With ωB97M-V//r2SCAN+rVV10, we obtain for tetrakis(tert-butoxo)hafnium adsorbed on a full inhibitor layer of (dimethylamino)trimethylsilane (bound by SiMe3(NMe2) + H* → SiC3H9* + C2H7N; 2.8 per nm²), less one molecule per cell, on amorphous SiO2 with 4.1 OH per 100 Å² of surface (1.45 nm² of surface per supercell) (remark: not checked against measurements; one patch of a glass that a learned potential made; the slab has a lower form) an adsorption energy for molecular (undissociated) adsorption, negative if favorable of -1.14 eV.
With rev-vdW-DF2//r2SCAN+rVV10, we obtain for HfCl4 adsorbed on a full inhibitor layer of HCOOH (bound by HCOOH → CHO2* + ½ H2; 7.6 per nm²) on clean Ru(0001) surface (1.57 nm² of surface per supercell) (remark: not checked against measurements) an adsorption energy for molecular (undissociated) adsorption, negative if favorable of -0.71 eV.
With ωB97M-V//r2SCAN+rVV10, we obtain for methoxo(methyl)bis(methylcyclopentadienyl)hafnium adsorbed on β-Si3N4(0001) with 6.0 OH and 6.0 NH per nm² (1.50 nm² cell) (remark: not checked against measurements; the slab has a lower form) an adsorption energy for molecular (undissociated) adsorption, negative if favorable of -1.19 eV.
With r2SCAN+rVV10, we obtain for MoOF4 adsorbed on TiN(111), with a full layer of O in the places of the next N, and H on one O in three (0.93 nm² cell) (remark: not checked against measurements; crowded by its periodic images; the adsorbed molecule is an ion) an adsorption energy for molecular (undissociated) adsorption, negative if favorable of -1.77 eV.
Calculations on 2,2,6,6-tetramethyl-3,5-heptanedione (enol) adsorbed on bare Cu(111) (1.48 nm² cell) with RPBE//r2SCAN+rVV10 (remark: not checked against measurements) yield an adsorption energy for molecular (undissociated) adsorption, negative if favorable of 0.87 eV.
Calculations on tricarbonyl(trimethylenemethane)ruthenium adsorbed on a full inhibitor layer of trimethoxy(propyl)silane (bound by Si(nPr)(OMe)3 → SiC5H13O2* + CH2O* + ½ H2; 2.0 per nm²) on clean W(110) surface (1.48 nm² of surface per supercell) with optB88-vdW//r2SCAN+rVV10 (remark: not checked against measurements) yield an adsorption energy for molecular (undissociated) adsorption, negative if favorable of -0.85 eV.
Calculations on tetrakis(dimethylamido)hafnium adsorbed on a full inhibitor layer of bis(dimethylamino)dimethylsilane (bound by SiMe2(NMe2)2 + H* → SiC4H12N* + C2H7N; 1.7 per nm²), less one molecule per cell, on amorphous HfO2 with 6.7 OH per 100 Å² of surface (1.19 nm² of surface per supercell) with rev-vdW-DF2//r2SCAN+rVV10 (remark: not checked against measurements; one patch of a glass that a learned potential made) yield an adsorption energy for molecular (undissociated) adsorption, negative if favorable of -1.22 eV.
Calculations on HfCl4 adsorbed on Al2O3 (amorphous, bare surface) (1.11 nm² of surface per supercell) with ωB97M-V//r2SCAN+rVV10 (remark: not checked against measurements; one patch of a glass that a learned potential made) yield an adsorption energy for molecular (undissociated) adsorption, negative if favorable of -3.14 eV.